{"formula": "SrCaMg4Al4N8", "sg": "P1", "xc": "optB88-vdW", "remark": "doubtful: it includes the strain energy of another functional's geometry", "energy of mixing from CaMg2Al2N4 and SrMg2Al2N4 in the Cm structure [meV/atom]": 3.229}